HISS predicts that In_Si–C_i in c-Si (spin state with total moment 1 μB for defect charge 0 and 0 μB for defect charge -1) (remark: such values missed their lab check) has a FWHM at 0 K of the luminescence from electron capture by a centre of charge 0 of 0.15 eV and an emission linewidth at 0 K for hole capture by the -1 charge state of 0.15 eV.

r²SCAN predicts that Si_C–O_i in 4H-SiC (P63mc, #186) (C k-site, spin moment 0 μB at q = +2, 1 μB at q = +1, not the ground-state structure at q = +2 but a metastable one) (remark: one charge is never the lowest (negative U); such values missed their lab check) has a FWHM at 0 K of the luminescence from electron capture by a centre of charge +2 of 0.26 eV.